Calculated properties

* a-SiO2 slab with 4.1 surface OH per nm², reaction [C2H2N3]* + Mo(CO)6 → [C2H2N3]Mo(CO)5* + CO at a full inhibitor layer of 1,2,4-triazole (bound by triazole + OH* → C2H2N3* + H2O; 3.4 per nm²), less one molecule per cell,, cell footprint 1.45 nm²: ωB97M-V//r²SCAN+rVV10 (remark: not checked against measurements; one patch of a glass that a learned potential made; the slab has a lower form) reaction energy (from the separated reactants to the adsorbed products) -0.20 eV, reaction energy (from the separated reactants to the separated products) 0.13 eV
* surface reaction CH3C(O)NCH(ads) + O(ads) → CH3C(O)NC(ads) + OH(ads) on Cu(111): rev-vdW-DF2 (remark: not checked against measurements) reaction energy (each species adsorbed separately) -0.52 eV
* the reaction HCOOH* → HCO* + OH* on Ni(111): RPBE//rev-vdW-DF2 (remark: not checked against measurements) reaction energy (each species adsorbed separately) 0.25 eV
* hfac ligand transfer from BHOC(CF3)(CHC(CF3)(O))* to the Rh(111) surface to give BH*, hfac: hexafluoroacetylacetonate: rev-vdW-DF2 (remark: not checked against measurements) reaction energy (each species adsorbed separately) 0.69 eV
* pristine TiN(100), reaction MoOCl4 → MoOCl3* + Cl* at a full inhibitor layer of ethanol (bound by EtOH → C2H5O* + ½ H2; 6.7 per nm²), cell footprint 1.78 nm²: optB88-vdW//r²SCAN+rVV10 (remark: not checked against measurements; a product has no bond to the surface, and might desorb) reaction energy (from the separated reactants to the adsorbed products) -1.47 eV
* Si(110) surface with each topmost Si atom capped by one hydrogen atom, reaction GeH4 → GeH3* + H* (opening one of the surface's Si-Si bonds), cell footprint 1.25 nm²: HSE06-D3(BJ)//r²SCAN+rVV10 (remark: not checked against measurements) reaction energy (from the separated reactants to the adsorbed products) 0.56 eV
* Mo(110) (clean surface), reaction [C4H9S]* + InMe3 → Me* + [C4H9S]InMe2* (InMe3 = trimethylindium) at a full inhibitor layer of butanethiol (bound by BuSH → C4H9S* + ½ H2; 5.9 per nm²), less one molecule per cell,, cell footprint 1.54 nm²: rev-vdW-DF2//r²SCAN+rVV10 (remark: not checked against measurements; other bonds change too) reaction energy (from the separated reactants to the adsorbed products) -0.60 eV
* a-HfO2 slab with 6.7 surface OH per nm², reaction HfCl4 → HfCl3* + Cl* at a full inhibitor layer of butylphosphonic acid (bound by BuPO3H2 + OH* → PC4H10O3* + H2O; 3.3 per nm²), less one molecule per cell,, cell footprint 1.19 nm²: r²SCAN+rVV10 (remark: not checked against measurements; one patch of a glass that a learned potential made) reaction energy (from the separated reactants to the adsorbed products) -1.86 eV
* Ag(111) whose terrace holds 0.9 Cl atoms per nm², etch step *Ag + *Cl → AgCl(g) (the Ag is an adatom, and takes Cl from the terrace), simulation cell with a 1.15 nm² cross-section parallel to the surface: RPBE//r²SCAN+rVV10 (remark: not checked against measurements) reaction energy (to the separated products) 1.08 eV, reaction energy (to the adsorbed products, before desorption) 0.03 eV, desorption energy of the gaseous product 1.06 eV
* the reaction SiCl3N(C(CH3)(NCH3))(CH3)* → Me-amd* + SiCl3* on Si-terminated IrSi(011) (axes b < a < c), Me-amd: N,N'-dimethylacetamidinate: optB88-vdW//rev-vdW-DF2 (remark: not checked against measurements; a lower, chelated state may have been missed) reaction energy (each species adsorbed separately) -1.44 eV
* W(110) (clean surface), reaction APTES → C9H22NO3Si* + H* (by C-H scission; APTES = (3-aminopropyl)triethoxysilane), cell footprint 1.13 nm²: optB88-vdW//r²SCAN+rVV10 (remark: not checked against measurements) reaction energy (from the separated reactants to the adsorbed products, with the surface annealed) -3.04 eV
* Ru(0001) (clean surface), reaction HfCpCl3 → C5H4Cl3Hf* + H* (by C-H scission; HfCpCl3 = trichloro(cyclopentadienyl)hafnium) at a full inhibitor layer of butanethiol (bound by BuSH → C4H9S* + ½ H2; 5.7 per nm²), less one molecule per cell,, cell footprint 1.57 nm²: optB88-vdW//r²SCAN+rVV10 (remark: not checked against measurements) reaction energy (from the separated reactants to the adsorbed products) 0.38 eV
* reaction TiCpCl3* → TiCpCl2* + Cl* on Al-terminated γ-TiAl(110): rev-vdW-DF2 (remark: this method puts whole depositions too far uphill) reaction energy (each species adsorbed separately) -0.86 eV
* elementary step SiClI* → SiCl* + I* on the Si-terminated (011) surface of MnP-type RhSi (axes b < a < c): optB88-vdW//rev-vdW-DF2 (remark: not checked against measurements) reaction energy (each species adsorbed separately) 0.05 eV
* H2O* + Cl* → HCl* + OH* step on the (110) surface of RhAl with mixed Al/Rh termination: rev-vdW-DF2 (remark: not checked against measurements) reaction energy (each species adsorbed separately) 0.87 eV
* Si0.5Ge0.5(100)(2×1) at 1 ML Cl coverage (one Cl on each dimer atom), reaction Cl* + SiH3Me → H* + SiH2MeCl (SiH3Me = methylsilane), cell footprint 1.22 nm²: ωB97M-V//r²SCAN+rVV10 (remark: not checked against measurements; one random arrangement of the alloy) reaction energy (from the separated reactants to the adsorbed products) -0.57 eV, reaction energy (from the separated reactants to the separated products) -0.38 eV, desorption energy of the gaseous product 0.19 eV